First-principles data

We ran r2SCAN+rVV10 on the reaction SiH2(g) → SiH2* (addition to dangling bonds; the Si atom bridges the two sites) at two neighbouring top atoms (bare C and bare C) on (111) surface of diamond covered with hydrogen except at the reaction site (0.88 nm² simulation cell) and found that its distance between Si and C at the transition state, the shorter of two bonds the reaction forms is 1.93 Å, its distance between Si and C at the transition state, the longer of two bonds the reaction forms is 3.00 Å and its lower limit of the transition-state imaginary frequency is 450 cm^-1.